First-principles data

| Compound | Space group | Functional | Unscreened Drude ħω_p [eV] | Smallest eigenvalue of the unscreened plasma frequency tensor [eV] | Lowest plasmon frequency [eV] | Localized surface plasmon resonance quality factor −ε1/ε2 at 633 nm | Fraction of incident sunlight absorbed by an opaque specimen [%] | Luminous transmittance T_lum for a 10 nm thin film [%] |
|---|---|---|---|---|---|---|---|---|
| ZnNi8Ge2 | #12 | r2SCAN meta-GGA | 3.86 | 3.65 | 17.68 | 0.48 | 37 | 30 |